Simulation summary

Task: estimate the r2SCAN+rVV10 result for the hexagonal Sc5Si3(0001)/tetragonal TaO2(100) interface.
Answer: separation work 2.06 J/m², shortest nearest-neighbor distance across the interface 1.90 Å and ΔΦ (film relative to the substrate) -1.98 eV

Q: What does r2SCAN+rVV10 give for Fd-3m HfW2(110) on P63/mmc V2AlC(0001)?
A: The separation work is 4.85 J/m², the shortest nearest-neighbor distance across the interface is 2.58 Å and the ΔΦ (film relative to the substrate) is -0.636 eV.

Task: estimate the r2SCAN+rVV10 result for the delafossite PtCoO2(0001)/rhombohedral Ti5Al2C3(0001) interface.
Answer: separation work 7.50 J/m², shortest nearest-neighbor distance across the interface 2.37 Å and ΔΦ (film relative to the substrate) 0.859 eV

Task: estimate the r2SCAN+rVV10 result for the cation-ordered rock-salt Li3NbO4(100)/hexagonal LaSeF(10-10) interface.
Answer: separation work 0.546 J/m², shortest nearest-neighbor distance across the interface 1.83 Å and interface dipole barrier -0.320 eV

Q: What does r2SCAN+rVV10 give for the monoclinic NdCuS2(001)/m-LaVO4(001) interface?
A: The separation work is 0.938 J/m², the shortest nearest-neighbor distance across the interface is 2.43 Å and the interface dipole barrier is 0.799 eV.

Q: What does r2SCAN+rVV10 give for the monoclinic ZnV2O6(10-1)/cubic LiCl(100) interface?
A: The separation work is 0.350 J/m², the shortest nearest-neighbor distance across the interface is 2.01 Å and the interface dipole barrier is 0.583 eV.

Task: estimate the r2SCAN+rVV10 result for the orthorhombic Ni2Si(001)/cubic antiperovskite K3OI(100) interface (remark: this method failed a lab check: work of separation).
Answer: separation work 1.99 J/m²

Task: estimate the r2SCAN+rVV10 result for Fm-3m K2Se(111) on P-421m BaTe3(101).
Answer: separation work 0.363 J/m², shortest nearest-neighbor distance across the interface 2.74 Å and interface dipole barrier -1.96 eV